{"formula": "polar o-phase (Pca21) HfO2 (001) film with 4 layers of metal ions and vacuum on both sides", "case": "polar axis c, 1×2 cell, with 1 × (O²⁻ added on the positive face and O²⁻ taken off on the negative face) per 52 Å² cell", "xc": "r2SCAN+rVV10", "remark": "not checked against measurements; it may have no barrier to the lower form; only metastable", "effective co-ordination number of cation layer 1, counting inwards from the face with positive bound polarisation charge": 4.8, "effective co-ordination number of cation layer 2, counting inwards from the face with positive bound polarisation charge": 6.8, "effective co-ordination number of cation layer 3, counting inwards from the face with positive bound polarisation charge": 6.7, "effective co-ordination number of cation layer 4, counting inwards from the face with positive bound polarisation charge": 5.2}
{"formula": "bare WC(0001), ending in W", "case": "ordered monolayer of the carboxylic acid C19H38O2 (R-COOH → RCOO* + ½ H2, R = octadecyl), 5.47 molecules per nm², 2 per cell", "xc": "BEEF-vdW on rev-vdW-DF2 geometries", "remark": "this kind of calculation missed its lab check; such changes were mostly too negative; a carboxylate has bent over, and binds through its carbon too", "work function change upon coating [eV]": -1.11}
{"formula": "ZrSiO4", "sg": "#141", "case": "iridium incorporated on the silicon sublattice", "xc": "r²SCAN", "remark": "this charge state isn't settled", "Bader charge of the Ir atom in charge state -1 [e]": 1.33, "Bader charge of the Ir atom in charge state -3 [e]": 0.62}
{"formula": "In on Al's site near the interface of Al2O3 on As-terminated In0.5Ga0.5As(001)", "case": "0.2 Å into the amorphous Al2O3 from interface 1, the upper As-terminated (001) face of In0.5Ga0.5As against Al2O3, at a site bonded to 1 As + 4 O", "xc": "TASK", "remark": "one site in one model; includes a wider rearrangement of the stack; not converged with the cell's size; the same calculation in HSE06 missed its lab check", "ε(0/-1) − E_VBM, In0.5Ga0.5As [eV]": 0.35, "ε(-1/-2) − E_VBM, In0.5Ga0.5As [eV]": 0.55}
{"formula": "gaseous W(CO)5(thf)", "case": "name: pentacarbonyl(tetrahydrofuran)tungsten", "xc": "binary-encounter-Bethe (BEB) theory on Hartree-Fock orbitals with an ωB97M-V threshold", "remark": "not checked against measurements; its ionization threshold is unsure", "total electron ionization cross section at 50 eV [Å²]": 26.2, "total electron ionization cross section at 70 eV [Å²]": 28.8, "total electron ionization cross section at 100 eV [Å²]": 28.9, "total electron ionization cross section at 200 eV [Å²]": 24.1, "total electron ionization cross section at 500 eV [Å²]": 14.8, "total electron ionization cross section at 1000 eV [Å²]": 9.10}
{"formula": "a-InGaO (In:Ga = 1:5)", "case": "O atom (bonded to 1 In and 2 Ga; 2.72 Å from the defect) at interstitial H (charge -1; as H on metal; nearest metals Ga at 1.6 Å, In at 2.3 Å, Ga at 3.0 Å, In at 3.1 Å and Ga at 3.2 Å)", "xc": "HSE06 on r2SCAN geometries", "remark": "such values missed their lab check; a learned potential made the glass; usually not the lowest form at this charge", "¹⁷O quadrupole coupling C_Q (eQV_zz/h) [MHz]": 5.96}
{"formula": "a-InGaZnO (In:Ga:Zn = 3:2:1)", "case": "O atom (bonded to 1 In, 1 Ga and 1 Zn; 2.78 Å from the defect) at an O vacancy holding one H (charge +1; as H on metal; the missing O was bonded to 1 In, 2 Ga and 1 Zn; nearest metals Ga at 1.8 Å, In at 2.0 Å, Ga at 2.6 Å, Zn at 3.1 Å and Ga at 3.2 Å)", "xc": "HSE06 on r2SCAN geometries", "remark": "such values missed their lab check; a learned potential made the glass", "¹⁷O quadrupole coupling C_Q (eQV_zz/h) [MHz]": 6.03}
{"formula": "monoclinic HfO2(010) film with Mo(110) top and bottom electrodes and 5.6 × 10¹⁴ cm⁻² of extra oxygen", "case": "Mo atom (bonded to 1 O at 2.15 Å and 10 Mo at 2.56 to 3.19 Å; 2.2 Å from the defect's centre; in the electrode's outer plane) at an O vacancy (1.7 Å into the monoclinic HfO2(010) from the electrode's outer plane) in a stack", "xc": "r²SCAN", "remark": "one small model of the interface", "ground-state atoms-in-molecules (AIM) charge on Mo [e]": 0.12}
{"formula": "a-InGaZnO (In:Ga:Zn = 1:2:1)", "case": "O atom (bonded to 1 Ga and 2 Zn; to 1 In, 1 Ga and 2 Zn without the defect; 3.47 Å from the defect) at interstitial H (charge -1; as a hydroxyl; nearest metals In at 2.5 Å, Zn at 2.6 Å, In at 2.7 Å, In at 2.7 Å and Zn at 2.8 Å)", "xc": "r²SCAN", "remark": "not checked against measurements; a learned potential made the glass; it may ionize in a larger cell; metals trap two of the electrons, and in HSE06 such forms are almost never as stable as charge +1; includes a lasting rearrangement of the glass; without the cell's charged background, about 0.2 eV higher per unit of positive charge; with the core hole its sign may differ", "O 1s binding energy shift in the initial-state approximation, relative to the O mean in the pristine film [eV]": -0.42, "initial-state O 1s core-level binding energy shift relative to the same atom in the defect-free structure [eV]": -0.86}
{"formula": "initially clean Ag(111) after adsorption of 1.2 N atoms per nm²", "case": "reaction 1/2 N2(g) → N(surface), 0.86 nm² cell", "xc": "RPBE//r2SCAN+rVV10", "remark": "r2SCAN+rVV10 missed its lab check", "average reaction energy from zero to this coverage [eV]": 3.32}
{"formula": "the reaction H2* → 2 H* on Si-terminated tetragonal WSi2(112) precovered with 9.6 Cl per nm²", "case": "1.24 nm² cell", "xc": "harmonic transition-state theory on RPBE//rev-vdW-DF2", "remark": "the barrier may be far too high, as the path may not begin at the reactant's lowest pose; the saddle has no imaginary mode on a rigid slab; the surface itself rearranges; counts from the reactant's rearranged layer; the search may have missed a lower arrangement of the layer; may include a further rebuilding of the surface; DFT didn't follow the whole path", "log10 of the reactive sticking coefficient at 300 °C, neglecting site blocking by the layer": -10.5}
{"formula": "vapor-phase ligand metathesis of Ti(CH3)Cl3 with SiH2Cl2 giving TiH(CH3)Cl2 and SiHCl3", "xc": "PBE0-D3(BJ)//ωB97X-D3(BJ)", "remark": "not checked against measurements", "heat of reaction ΔH at 298 K [kJ mol⁻¹]": 99.0}